First-principles data

wurtzite AlN with B on 4.17% of the cation sites and Lu on 4.17% of the cation sites (stress-free, one quasi-random Al44B2Lu2N48 cell) was studied in r²SCAN, where its static dielectric tensor component ε11 = ε22 at constant strain (3 ∥ c) equals 8.35 and its κ33 (static, fixed strain) equals 9.61.
HfCl4 adsorbed on a full inhibitor layer of pyridine (bound by pyridine + H* → C5H6N*; 1.4 per nm²), less one molecule per cell, on a-TiO2 with an OH site density of 4.1 sites/nm² (A = 1.46 nm², P = 10 Pa) was studied in transition-state theory on HSE06-D3(BJ)//r2SCAN+rVV10 (remark: not checked against measurements; one patch of a glass that a learned potential made; with estimated vibrations), where its lg θeq for molecular adsorption at 250 °C, with no reactions considered equals 0.0.
monoclinic rhodium(III) iodide (RhI3) (C2/m) was studied in rev-vdW-DF2 (remark: not checked against measurements), where its harmonic formation free energy at 200 °C relative to solid Rh and gaseous I2 at 1 bar equals -0.247 eV/atom, its harmonic formation free energy at 300 °C relative to solid Rh and gaseous I2 at 1 bar equals -0.185 eV/atom and its harmonic formation free energy at 400 °C relative to solid Rh and gaseous I2 at 1 bar equals -0.124 eV/atom.
Within RPBE at r2SCAN's lattice, the (H_i–Mn_Ga) defect complex in gallium nitride (GaN) (charge +1, Cs symmetry, local vibrational mode: the 3rd highest of 4) (remark: may lie within the host's longitudinal optical band) is found to have a harmonic wavenumber ν̃ of 753 cm-1.
Within LAK on r2SCAN geometries, an O atom (bonded to 3 Ga at 1.80 to 1.88 Å) in amorphous Ga2O3 (defect-free, quenched sample 1) (remark: such values missed their lab check; a learned potential made the glass) is found to have a ¹⁷O NMR quadrupolar coupling parameter C_Q of 4.94 MHz.
Within PBEsol ΔSCF on r2SCAN geometries, the (H_i–N_Si) defect complex in silicon (Si) (charge 0, atom: Si with 1 N at 1.83 Å and 3 Si at 2.34 to 2.44 Å, 1.8 Å from the defect) (remark: such values missed their lab check; one k-point can split like atoms by about 0.3 eV; the frozen core may make Si's shifts 10 to 20% too large) is found to have a Si 2p core-level binding energy shift from the defect-free crystal of 0.86 eV.
SiH4 adsorbed on bare Nb(110) (coverage 0.81 per nm², reacted: split into SiH (on Nb) and 3 × H (on Nb), 3 Si-H bonds opened) was studied in vdW-DF2, where its d_min(Si_ads-Nb_surf) equals 2.50 Å.
Within transition-state theory on rev-vdW-DF2 on r2SCAN+rVV10 geometries, one HCl molecule in amorphous SiO2 with one OH group to six Si (modelled as Si36O75H6) (remark: not checked against measurements; the glass is a bond-switching model; may hold only below about 10^5 Pa; uncertain by an order of magnitude or more; a real film may be far more permeable; in some cells the top is approximate, as no saddle converged, or a lower path may be missing) is found to have a log10 permeability in mol/(m s Pa) at 25 °C (dilute-gas limit, median of 5 cells) of -28.5.
Within r2SCAN ΔSCF, the (Zr_Si–As_Si) defect complex in alpha-quartz silica (charge +1, atom: As with 4 O at 1.66 to 1.69 Å, part of the defect) (remark: such values missed their lab check) is found to have an As 3d XPS chemical shift vs. As on the Si site (q = +1) of -0.38 eV, an initial-state term of ΔEB(As 3d) (reference: As on the Si site, defect charge +1) of -0.36 eV and a final-state relaxation contribution to the As 3d BE shift (reference: As on the Si sublattice at charge +1) of -0.02 eV.
Within ωB97M-V//ωB97X-D3(BJ), the gas-phase dissociative electron attachment e⁻ + SiH(OMe)2 → SiH(OMe) + OCH3⁻ (remark: not checked against measurements) is found to have a thermodynamic threshold (T = 0 K) of 1.68 eV.
Within transition-state theory on r2SCAN+rVV10, the reaction C2H4(g) → C2H4* (addition to dangling bonds; one C atom bonds to each site) at two neighbouring atoms of a step's edge (bare C and bare C) on otherwise H-passivated 4H-SiC(0001) surface with bilayer-high steps (surface cell area 2.62 nm²) (remark: this method missed its lab check on barriers; a spin crossing wasn't calculated; a structure isn't fully relaxed; its electronic state is in doubt) is found to have a base-10 logarithm of the per-site rate (s⁻¹, per free site) of barrier crossing from the gas at 1 Torr and 1100 °C of 2.0, a base-10 logarithm of the per-site rate (s⁻¹, per free site) of barrier crossing from the gas at 1 Torr and 1350 °C of 2.2 and a base-10 logarithm of the per-site rate (s⁻¹, per free site) of barrier crossing from the gas at 1 Torr and 1600 °C of 2.3.
the gas-phase formation of Cu(NH2NH) and HCl from CuCl and N2H4 by protonolysis was studied in ωB97X-D3(BJ), where its Cu-N bond length in the first product (bond formed by the reaction) equals 1.84 Å, its Mayer's bond order for the new copper-nitrogen bond in the first-listed product equals 1.08, its charge on Cu in the first product from Hirshfeld population analysis equals 0.32 e, its d(H–Cl) of the new bond in the second product equals 1.28 Å and its Mayer bond order of the new H-Cl bond in the second product equals 0.99.